Simulation summary

CuAg3Au3In3 (space group P3m1, #156) by PET-OMat-S (machine-learned potential) → heat of formation -0.07 eV per atom
A15 V3Ge (space group Pm-3n, #223) by r²SCAN → heat of formation -0.38 eV per atom [measured: formation enthalpy -141.2 kJ/mol (cubic, 298 K)]
Eu2H3Cl (space group P-3m1, #164) by HSE06 → heat of formation -1.15 eV per atom
CaPbTe2 (space group P4/mmm, #123) by r²SCAN → heat of formation -1.21 eV per atom